Computed values

When ReMoO<sub>6</sub> in Pmm2, #25 (-4.5% [010] uniaxial strain, lateral dimensions fixed) is calculated with MACE-MPA-0 (machine-learned potential), the strain energy E<sub>s</sub> is 42.27 meV/atom and the uniaxial tensile stress (negative in compression) is -21.51 GPa.
When a 2D sheet of TiSn<sub>2</sub>S<sub>3</sub>Se<sub>3</sub> (-1% uniaxial strain along the shortest lattice vector) is calculated with GGA-PBEsol, the strain energy E<sub>s</sub> is 0.736 meV/atom and the in-plane uniaxial stress (+ tensile, − compressive) is -0.560 N/m.
We ran PET-MAD-S 1.6 (machine-learned potential) on a 2D sheet of HfSnS<sub>4</sub> (ε<sub>xx</sub> = +4.5%, other strain components zero, x ∥ shortest lattice vector) and found that its strain energy E<sub>s</sub> is 17.64 meV/atom and its in-plane uniaxial stress (+ tensile, − compressive) is 3.103 N/m.
We ran LDA on chalcopyrite MgSiN<sub>2</sub> (under biaxial strain of -3.6% in the (001) plane) and found that its strain energy E<sub>s</sub> is 15.98 meV/atom and its average in-plane stress (tensile positive) is -7.193 GPa.